trigonal BiGaSO6 (space group P312, no. 149) was studied in HSE06 hybrid DFT, where its calculated energy gap equals 3.7 eV. Within WC, rhombohedral CsRbPtH2 (space group R3m, no. 160) is found to have a ΔHf of -0.4 eV per atom. Within GFN1-xTB (tight binding), InGa2P2As (space group I-4m2) is found to have a min. optical phonon freq. at Γ (imag. as negative) of 61.68 1/cm. Within PET-OMAD-S (machine-learned potential), CrB-type YGe (-1.6% (001) biaxial strain) is found to have an atomic volume of 22 Å³ per atom.